indium gallium zinc oxide (InGaZnO4) (P2/m, no. 10), Li-on-Zn substitution next to a W-on-In substitution (Li_Zn–W_In), Ga and Zn ordered in rows, charge +1, spin 1/2, on the In site with 6 O at a mean 2.19 Å, about C1 symmetry, nucleus: Ga with 5 O at 1.84 to 2.11 Å, 3.6 Å from the atom with the most spin by hybrid DFT (HSE06) (remark: sensitive to the k-mesh) → quadrupole coupling eQVzz/h of ⁶⁹Ga 25.0 MHz, field-gradient asymmetry η 0.57, net spin on the atom (in its Voronoi cell) 0.003 electrons, net s spin on the atom (in its PAW sphere) 0.001 electrons, net p spin on the atom (in its PAW sphere) 0.002 electrons
wurtzite GaN (P63mc), P on N's site next to P on N's site, charge +1, spin 1/2, about Cs symmetry, nucleus: Ga with 4 N at 1.93 to 1.95 Å, 5.04 Å from the atom with the most spin, mean of 2 alike by r2SCAN on HSE06 geometries (remark: this charge is never the stable one) → quadrupole coupling eQVzz/h of ⁶⁹Ga -5.37 MHz, net spin on the atom (in its Voronoi cell) 0.005 electrons
beta-Ga2O3 (C2/m), Ir on Ga's site, charge +2, spin 1, on the Ga site with 6 O at a mean 2.00 Å, about Cs symmetry, nucleus: Ga with 4 O at 1.81 to 1.94 Å, 3.39 Å from the atom with the most spin by PBEsol on HSE06 geometries → quadrupole coupling eQVzz/h of ⁶⁹Ga 28.8 MHz, net spin on the atom (in its Voronoi cell) 0.007 electrons